Calculated properties

Measurements on SnS2 (P-3m1) find a band gap of 2.22 eV (CdI2 type, single crystal, 300 K, indirect, allowed transitions, optical absorption).
Task: estimate the DFT (LDA) result for 2H-tin disulfide (space group #164).
Answer: calculated band gap 1.03 eV

Task: estimate the DFT-PBE result for a neutral zinc-site vacancy (V(Zn)) (site 1 of 8) in zinc sulfide (space group #156) (cell size N_atoms = 48) (remark: doubtful: the moment doesn't fit the electron count, so bands are partly filled on this k-mesh).
Answer: net spin moment of the cell 0.875 μB and largest spin moment on one atom 0.098 μB

Task: estimate the DFT-r2SCAN result for the (101) surface of Ca3Cu2O4Cl2 (space group I4/mmm) (11.5 Å film) (remark: doubtful).
Answer: density of states within about 0.2 eV of the Fermi level 0.177 states/eV per atom

Q: What does PBE+D3(BJ) give for SbNbS4 (space group #187)?
A: The lattice constant a is 3.420 Å and the lattice constant c is 11.98 Å.

Q: What does PBE+D3(BJ) give for a sheet of GeAsSe (space group #52) (N = 2 layers)?
A: The electron affinity is 3.93 eV.

Q: What does PET-OMat-S (machine-learned potential) give for neutral interstitial sulfur (S(i)) in Cd2Zn2SSe3 (space group #6) (pure-element reservoirs, 32-atom supercell)?
A: The defect formation energy is 1.20 eV.

Q: What does HSE06@PBE give for the (010) face of B4N3P (space group #8) (6.8 Å thick film)?
A: The electron affinity is 3.04 eV.

Q: What does r²SCAN+rVV10 give for WReS2TeSe (space group #6)?
A: The density of states within about 0.4 eV of the Fermi level is 0.394 states/eV per atom.